Computed values

GGA-PBEsol predicts that Li2AcAlTeSe2S [No. 1] has an average electronic part of the relative permittivity of 6.990 and a static refractive index n(0) averaged over directions of 2.644.
r2SCAN meta-GGA predicts that AlB3N3P [No. 8] has a cell parameter a of 12.28 Å, a unit cell dimension b of 2.791 Å, a lattice constant c of 4.871 Å, a crystallographic density D_x of 2.772 g/cm3, an average nearest-neighbor distance of 1.573 Å and a β (conventional cell) of 108.1 degrees.
GGA-PBEsol gives CdZnSn2As4 [No. 82] (at 3 GPa) a wavenumber of the lowest-lying optical phonon at the Brillouin zone centre (negative if imaginary) of 41.13 1/cm.
HLE17 gives Cu2Al2SeS3 [No. 5] a calculated electronic band gap of 2.57 eV.
HISS gives Ga2AlBP4 [No. 160] a calculated electronic band gap of 2.06 eV.
r2SCAN meta-GGA gives Ge3SnC4 [No. 6] a wavenumber of the lowest-lying optical phonon at the Brillouin zone centre (negative if imaginary) of 66.72 1/cm.
SevenNet-l3i5+D3(BJ) (machine-learned potential) gives As3SbSe2Te4 [No. 160] an average volume per atom of 25.7 Å3/atom.
r2SCAN+D3(BJ) predicts that Sr2PtH4 [I4/mmm] has a conduction-band effective mass of 0.39 m_0.